Simulation summary

When a surface Mo atom (bonded to H and 10 Mo, and to Ge of the adsorbate; level with the adsorbate-free surface's top heavy atom; one of 3 alike) beside reacted GeH4 (split into GeH (on Mo) and 3 × H (on Mo)) on bare Mo(110) surface (areal coverage of 0.89 per square nanometer) is calculated with r2SCAN ΔSCF on r2SCAN+rVV10 geometries (remark: its lab check passed, but had no case like this; other products may be lower), the Mo 3d5/2 core-level binding energy (CLBE, Fermi-level reference, aligned to one measured peak) is 227.71 eV, the XPS chemical shift of Mo 3d5/2 from the substrate component is -0.18 eV, the ΔBE_initial(Mo 3d5/2) vs. substrate peak is -0.12 eV and the final-state (screening) contribution to the Mo 3d5/2 binding energy shift from the substrate line is -0.06 eV.